Computed values

Within r2SCAN+U ΔSCF, YOI (P4/nmm) is found to have a Stokes shift energy of trivalent cerium of 0.16 eV.
CsGdI4 (Pbcm) was studied in PBEsol ΔSCF, where its Stokes shift energy of trivalent cerium equals 0.21 eV.
Within r2SCAN+U ΔSCF, Gd7ScSi6O24 (R3) is found to have a Stokes shift energy of trivalent cerium of 0.83 eV.
LiYAlPN4 (I-4) was studied in r2SCAN+U ΔSCF, where its Stokes shift energy of trivalent cerium equals 0.18 eV.
Within r2SCAN+U ΔSCF, Cs2NaYBr6 (I4/m) is found to have a Stokes shift energy of trivalent cerium of 0.10 eV.
Within PBEsol ΔSCF, Sr2Si5N8 (Pmn21) is found to have a Stokes shift energy of trivalent cerium of 0.35 eV.
Within PBEsol ΔSCF, GdLuSiO5 (P21/c) is found to have a Stokes shift energy of trivalent cerium of 0.49 eV.
Sr2LaAlO5 (Ima2) was studied in r2SCAN+U ΔSCF, where its Stokes shift energy of trivalent cerium equals 0.44 eV.